[rev-vdW-DF2] monoclinic Mn2Fe5Pd3 intermetallic (space group P2/m) (remark: doubtful): average DOS within approximately ±0.2 eV of the Fermi level = 0.977 states/eV per atom, degree of spin polarisation around E_F = -4.14 %, largest local spin magnetic moment μ_spin = 2.764 Bohr magnetons